First-principles data

Formula  Case  Functional  Remark  Zr 3d5/2 binding energy shift relative to the substrate peak [eV]
hydroxylated monoclinic ZrO₂(001) surface (7.5 bridging OH/nm²)  Zr atom (in C9H24N3Zr; bonded to 3 N, and to 3 O of the surface) of the adsorbed product of the step O-H* + Zr(NEtMe)4 → O-Zr(NEtMe)3* + HNEtMe, coverage 0.93 per nm²  HSE06 ΔSCF on r2SCAN+rVV10 geometries  its lab check passed, but had no case like this; the product may have lower forms; less sure for a transition metal in a compound  -0.98